1. NbMo2SiC4 (P3m1), P3m1 order with 10% unlike pairs: GGA-PBEsol volume 12 Å^3/atom
2. tetragonal FeIr$_{4}$Al$_{3}$ (No. 123): HSE c$_{13}$ 183.8 GPa, c$_{33}$ 390.4 GPa, c$_{44}$ 150.9 GPa, highest spin magnetic moment among all atomic sites 3.719 μ_B, ν$_{VRH}$ 0.298, polycrystalline longitudinal elastic wave velocity v$_{l}$ 5.407 km/s
3. KTlAu2I4 (I222), -2.4% biaxial strain in the (010) plane: MN12-SX electron effective mass 0.88 m_e
4. tetragonal Sr$_{2}$HfNiO$_{6}$ (No. 123), under biaxial strain of -1.5% in the (110) plane: r²SCAN volume 12 Å^3/atom
5. tetragonal Mn$_{2}$FeAl$_{3}$ (No. 123): PET-OMat-S (machine-learned potential) G$_{VRH}$ 61.72 GPa, Young's modulus (Voigt–Reuss–Hill average) 158.4 GPa, c$_{11}$ 240.8 GPa, c$_{12}$ 96.68 GPa, c$_{13}$ 120.0 GPa, c$_{33}$ 107.7 GPa
6. trigonal CsKTeSe (No. 156): sX-LDA calculated E$_{gap}$ 1.0 eV
7. cubic Sr$_{2}$FeCrSe$_{6}$ (No. 225), at 2 GPa: GGA-PBEsol net magnetization 0.6 Bohr magnetons per atom
8. triclinic HfPtS$_{4}$ (No. 1), at 6 GPa: r2SCAN+D3(BJ) (remark: doubtful) electron effective mass 0.60 m_e
9. tetragonal WAl$_{8}$ (No. 139), under biaxial strain of +1% in the (001) plane: PET-OMat-S (machine-learned potential) strain energy 1.492 meV/atom, average in-plane stress (tensile positive) 1.473 GPa
10. AgFe2SbTe4 (Aem2), +2.4% biaxial strain in the (001) plane, other dimensions held: HSE net magnetization 0.0 Bohr magnetons per atom
11. orthorhombic YTa$_{3}$O$_{9}$ (No. 62): r²SCAN ΔH$_{f}$ -3.3 eV/atom
12. monoclinic CsAgAu$_{2}$Se$_{2}$ (No. 12), under biaxial strain of -1.6% in the (001) plane: HSE longest Ag–X distance (X = first-shell neighbor) 2.536 Å, ε$_{zz}$ (z normal to the (001) plane) 2.688 %
13. trigonal Mg$_{3}$Cd$_{2}$HgSe$_{6}$ (No. 156), at 2 GPa: GGA-PBEsol volume 26 Å^3/atom
14. monoclinic Ca$_{2}$RhZnO$_{6}$ (No. 12), at 2.5 GPa: PBEsol+DMFT calculated E$_{gap}$ 0.0 eV
15. Bi6TeO12 (R-3): GGA-PBEsol orientationally averaged effective hole mass (harmonic average) 1.341 m_e, G$_{VRH}$ 29.57 GPa, Young's modulus (Voigt–Reuss–Hill average) 80.94 GPa, c$_{11}$ 135.0 GPa, c$_{12}$ 78.62 GPa
16. CoPtAs (F-43m): GGA-PBEsol near-Fermi-level density of states (DOS, window half-width ≈ 0.2 eV) 0.719 states/eV per atom, mean Fermi speed 3.067 10⁵ m/s, spin polarisation of the electronic states near the Fermi level 28.63 %, G$_{VRH}$ 19.82 GPa, Young's modulus (Voigt–Reuss–Hill average) 57.55 GPa, c$_{11}$ 203.9 GPa